Simulation summary

* Cl2 adsorbed on fluorinated monoclinic HfO2(001) with 7.6 bridging F per nm², associative (non-dissociative) adsorption at 0.95 nm⁻²: r2SCAN+rVV10 (remark: one of several forms of this termination; the surface is metastable, as it has a lower form) closest bonding distance of adsorbate Cl to surface Hf 2.74 Å, maximum change in Cl–Cl bond length upon adsorption 0.032 Å